Calculated properties

## elementary step Ir(cod)(ads) + O(ads) → Ir(ads) + cyclo[CH(O)CH₂CH₂CHCHCH₂CH₂CH](ads) on Ir(100), cod: 1,5-cyclooctadiene
optB88-vdW//rev-vdW-DF2 results
remark: the same calculation in rev-vdW-DF2 missed its lab check; only an estimate, as no saddle converged
Ea relative to separately adsorbed reactants: 2.48 eV

## NH₃* + O* → NH₂* + OH* on Rh(111) predosed to 9.9 O per nm², slab area 1.01 × 10⁻¹⁴ cm² per cell
rev-vdW-DF2 results
remark: this method missed its lab check on clean surfaces' barriers; the layer rearranges into a higher form than its reference, and a lower one may exist; the search may have missed a lower arrangement of the layer
Ea relative to separately adsorbed reactants: 1.53 eV

## surface reaction Zr(CH₃)Cl₃* + H* → ZrCl₃* + CH₄* on D0₂₃-structured ZrAl₃(110) terminated by Al
r2SCAN+rVV10//rev-vdW-DF2 results
remark: the same calculation in rev-vdW-DF2 missed its lab check
Ea relative to separately adsorbed reactants: 1.01 eV